Simulation summary

Compound, Symmetry, System, Theory, Remark, "Lowest principal component of the activation elastic dipole tensor, transition state minus the orientation average of the ground state (positive if the crystal expands) [eV]", "Middle principal value of the elastic dipole difference between the transition state and the orientational average of the ground state, positive for expansion [eV]", "max. principal value of the migration dipole tensor, transition state minus orientational average of the ground state (> 0 for expansion) [eV]"
Si-I, -, "migration of the B_Si–V_Si pair, path: the lowest for long-range travel, charge 0", PBEsol, a rival form or path lies close; the same calculation in r2SCAN missed its lab check, -16.4, -8.6, 2.0
zinc-blende SiGe, -, "interstitial Br diffusion, an ordered alloy, path: the lowest for long-range travel, charge -1", HSE06, a rival form or path lies close; not checked against measurements, -6.9, -0.2, 8.9
zircon-type HfSiO₄, -, "interstitial P diffusion, path: the lowest for long-range travel along one line, charge -1", HSE06, not checked against measurements, -11.8, -3.3, 11.8
B1 MgO, -, "interstitial N diffusion, path: the lowest for long-range travel, charge +1", PBEsol, the supercell may bias an open shell's anisotropy; not checked against measurements, -6.8, -1.6, 8.6
α-Al2O3, R-3c, "Zr migration by the interstitial mechanism, path: the lowest for long-range travel along one line, charge +2", HSE06, a rival form or path lies close; not checked against measurements, -2.3, 1.5, 9.2
wurtzite GaN, No. 186, "interstitial Na diffusion, path: the lowest for long-range travel along one line, charge +1", PBEsol, not checked against measurements, -1.9, 9.5, 9.5
ferroelectric orthorhombic HfO₂, -, "interstitial Be diffusion, path: the lowest for long-range travel along one line, charge +2", PBEsol, not checked against measurements, -6.4, -0.9, 5.8
cassiterite (SnO₂), -, "interstitial F diffusion, path: the lowest for long-range travel along one line, charge -1", HSE06, not checked against measurements, -2.6, 1.1, 4.0
HfZrO₄, No. 7, "interstitial Zn diffusion, an ordered alloy, path: the lowest for long-range travel along one line, charge 0", HSE06, a rival form or path lies close; not checked against measurements, 0.0, 3.8, 12.9
4H-SiC, P63mc, "Zn migration by the interstitial mechanism, path: the lowest for long-range travel within one plane, charge 0", PBEsol, a rival form or path lies close; not checked against measurements, -8.4, -2.1, 4.4
Al, No. 225, "vacancy-mediated Al self-diffusion, path: a nearest-neighbour hop", PBEsol, this method missed its lab check, -0.1, 0.5, 4.6
alpha-quartz GeO₂, No. 152, "interstitial N diffusion, path: the lowest for long-range travel, charge -1", PBEsol, a rival form or path lies close; not checked against measurements, -5.8, -2.3, 2.0
hcp Ru, P63/mmc, "Ag migration by the vacancy mechanism, path: the lowest for long-range travel, on Ru's site, paired with a vacancy of Ru", RPBE, a rival form or path lies close; the same calculation in PBEsol missed its lab check, -0.4, 2.3, 13.3
ZrSiO4, I41/amd, "As migration by the interstitial mechanism, path: the lowest for long-range travel along one line, charge -1", r²SCAN, a rival form or path lies close; not checked against measurements, -1.2, 1.4, 7.9
beta-Ga₂O₃, No. 12, "migration of the Zn_Ga–V_Ga pair, path: the lowest for long-range travel along one line, charge -4", PBEsol, the pair may not be bound; a rival form or path lies close; not checked against measurements, -7.8, -0.1, 13.6
C, No. 227, "interstitial Mg diffusion, path: the lowest for long-range travel, charge +2", PBEsol, the same calculation in r2SCAN missed its lab check, -23.5, 17.3, 17.3
fcc Cu, -, "interstitial B diffusion, path: the lowest for long-range travel", r²SCAN, the same calculation in PBEsol missed its lab check, -6.2, -1.2, 12.2